Computed values

formation of NH2NH* and H* from N2H4* on the Ir(211) slab with Cp preadsorbed at a surface density of 1.6 nm⁻², surface cell area 1.82 nm²; rev-vdW-DF2 (remark: this method missed its lab check on clean surfaces' barriers; the clean surface's cell may differ in width); E_TS(covered) − E_TS(clean), both relative to the gas phase 0.38 eV
the reaction Rh(CH2CHCHCH2)(Cp)* → Rh(CH2CHCCH2)(Cp)* + H* on Rh(211) precovered with 7.9 NH per nm², 1.78 nm² cell; rev-vdW-DF2 (remark: this method missed its lab check on clean surfaces' barriers; it binds differently on the clean surface); E_TS(covered) − E_TS(clean), both relative to the gas phase 2.64 eV
reaction Ru(cymene)(tmm)* → Ru(CH2C(CH)CH2)(cymene)* + H* on Ru(0001) precovered with 3.8 NH per nm², 1.59 nm² cell, cymene: p-cymene, tmm: trimethylenemethane; rev-vdW-DF2 (remark: this method missed its lab check on clean surfaces' barriers; the clean surface's value is doubtful); E_TS(covered) − E_TS(clean), both relative to the gas phase 0.77 eV
reaction MoHCp(CO)3* → MoH(CO)3* + (Cp)* on Mo(110) precovered with 9.1 NH per nm², surface cell area 1.75 nm²; rev-vdW-DF2 (remark: this method missed its lab check on clean surfaces' barriers; the layer has a lower arrangement that the search missed; the barrier may be far too high, as the path may not begin at the reactant's lowest pose; only an estimate, as no saddle converged; the clean surface's value is doubtful); E_TS(covered) − E_TS(clean), both relative to the gas phase 1.95 eV